First-principles data

| Formula | Space group | Theory | Longitudinal speed of sound in a polycrystal [km/s] | Transverse speed of sound in a polycrystal [km/s] | Elastic Debye temperature [K] |
|---|---|---|---|---|---|
| Sc4Zr2Al2SiC | I4/mmm | PBEsol | 6.776 | 3.946 | 476.4 |